- Sr$_2$SbAsH$_2$ in Pm, No. 6: WC (remark: doubtful: it includes the strain energy of another functional's geometry) ΔE$_{mix}$ vs. P21/m SrAsH and P21/m SrSbH 18.70 meV atom⁻¹